r²SCAN+U gives the lanthanum manganese oxide LaMnO₄ (I4₁/amd) a magnetic moment per atom of 0.00 μB/atom.
r²SCAN+U predicts that the nickel rhodium oxide Ni₃RhO₆ (R3̄) has a magnetic moment per atom of 0.30 μB/atom.
r2SCAN gives intermetallic Cr₃RhIr₂ (Imma) a magnetic moment per atom of 0.00 μB/atom.
r2SCAN predicts that intermetallic CaMg₂Ni₉ (R3̄m) has a magnetic moment per atom of 0.32 μB/atom.
r2SCAN predicts that the yttrium cobalt germanide Y₃Co₄Ge₄ (Immm) has a magnetic moment per atom of 0.00 μB/atom.
r²SCAN+rVV10 gives the rubidium thallium neptunium selenide Rb₂TlNpSe₄ (P2/m) a magnetic moment per atom of 0.00 μB/atom.
r²SCAN+U+rVV10 gives MnICl (P2₁/m) a magnetic moment per atom of 0.00 μB/atom.
r²SCAN+U gives the potassium thallium neptunium bromide KTl₂NpBr₆ (P2₁/c) a magnetic moment per atom of 0.40 μB/atom.
r2SCAN predicts that the calcium cobalt carbide Ca₃CoC₄ (C2/m) has a magnetic moment per atom of 0.00 μB/atom.
r2SCAN gives ScMg2In (P4/mmm) a magnetic moment per atom of 0.00 μB/atom.
r²SCAN+rVV10 predicts that the europium chloride Eu₄Cl₉ (C2/c) has a magnetic moment per atom of 2.08 μB/atom.
r2SCAN gives intermetallic TiCu₃Zn₉ (C2/m) a magnetic moment per atom of 0.00 μB/atom.